PBE run on K4Sb2O5 (No. 38) finished: V/N = 21.9 A^3/atom
PBEsol run on TaAsP (No. 12) finished: lowest zone-center optical phonon frequency (negative if imaginary) = 131.8 1/cm
HSE03 run on beta-Si3N4 (P63/m) finished: calculated maximum gap around the Fermi energy = 5.510 eV, calculated occupied-unoccupied gap = 5.510 eV [measured: Si3N4 (amorphous): band gap = 5.0 eV (298 K)]
PBEsol run on Li2SbNbO6 (Amm2), (010) surface, 6.6 Å film finished: surface energy per unit area = 0.09 J m⁻²
PW91 run on K3CsIBr3 (No. 221), neutral Cs monovacancy, 32 atoms per supercell finished: calculated maximum gap around the Fermi energy = 4.187 eV, calculated occupied-unoccupied gap = 0.000 eV
PBE+D3(BJ) run on (110) beta-cristobalite SiO2 surface (No. 122), 7.1 Å thick layer finished: E_vac − E_VBM = 8.10 eV [measured: SiO2 (amorphous): ionisation energy = 9.4 eV]
r²SCAN run on (010) NiPdGe2 surface (No. 26), 11.9 Å thick layer (remark: doubtful: it includes the strain energy of another functional's geometry) finished: surface energy per unit area = 1.56 J m⁻²
PW91 run on (11-20) GaInPAs surface (No. 160), 6.1 Å thick layer finished: calculated band gap = 0.53 eV